Simulation summary

When the strontium titanium tin oxide Sr2TiSnO6 (P4/mbm) is calculated with PBE+U (remark: doubtful: it includes the strain energy of another functional's geometry), the energy relative to the I4/m order is -0.982 meV/atom.

We ran PBEsol on the strontium hafnium tin oxide Sr2HfSnO6 (P4/mbm) and found that its energy relative to the I4/m order is 7.088 meV/atom and its highest zone-centre vibration of the computed cell is 811.5 cm⁻¹.

We ran HSE03 on the strontium zirconium tin oxide Sr2ZrSnO6 (P4/mcc) (remark: doubtful: it includes the strain energy of another functional's geometry) and found that its energy relative to the I4/m order is 7.811 meV/atom.

We ran PBE on the strontium ruthenium niobium oxide Sr2RuNbO6 (P4/mbm) (remark: doubtful: it includes the strain energy of another functional's geometry) and found that its energy relative to the I4/m order is 27.45 meV/atom.

When Sr2MgWO6 (strontium magnesium tungstate) (P4/mbm) is calculated with PW91 (remark: doubtful: it includes the strain energy of another functional's geometry), the energy relative to the I4/m order is 180.2 meV/atom.

When Sr2RuSnO6 (P4/mbm) is calculated with PBE (remark: doubtful), the energy relative to the I4/m order is -25.49 meV/atom.

We ran vdW-DF-cx on Sr2GaSbO6 (P4/mcc) (remark: doubtful: it includes the strain energy of another functional's geometry) and found that its energy relative to the I4/m order is 33.24 meV/atom.

We ran LAK on the lanthanum scandium aluminum oxide La2ScAlO6 (P4/mcc) (remark: doubtful: it includes the strain energy of another functional's geometry) and found that its energy relative to the I4/m order is 24.64 meV/atom.

We ran PBEsol+U on Sr2HfTiO6 (P4/mbm) (remark: doubtful: it includes the strain energy of another functional's geometry) and found that its energy relative to the I4/m order is 2.125 meV/atom.

We ran SCAN on Sr2NiWO6 (P4/mcc) (remark: not the ground state; doubtful: it includes the strain energy of another functional's geometry) and found that its energy relative to the I4/m order is 109.6 meV/atom.

When the barium zirconium tin oxide Ba2ZrSnO6 (P4/mmm) (ordered P4/mmm structure with 67% unlike-atom pairs) is calculated with PW91 (remark: doubtful: it includes the strain energy of another functional's geometry), the energy relative to the I4/m order is 7.989 meV/atom.

We ran PBEsol+U on Pb2ZrTiO6 (lead zirconate titanate 50/50) (P4/mcc) (remark: doubtful: it includes the strain energy of another functional's geometry) and found that its energy relative to the I4/m order is 12.48 meV/atom.

When the strontium zirconium titanium oxide Sr2ZrTiO6 (P4/mbm) is calculated with RPBE (remark: doubtful: it includes the strain energy of another functional's geometry), the energy relative to the I4/m order is 2.385 meV/atom.

When Sr2GaTaO6 (strontium gallium tantalate) (P4/mbm) is calculated with PBEsol, the energy relative to the I4/m order is 23.71 meV/atom.